[ωB97X-D3(BJ)] gaseous SeMePh⁺, doublet, cation of: methyl(phenyl)selenium: smallest selenium–carbon internuclear separation (central atom to ligand) = 1.833 Å, max. central atom-ligand distance d(Se-C) = 1.919 Å, θ(C–Se–C) = 104 °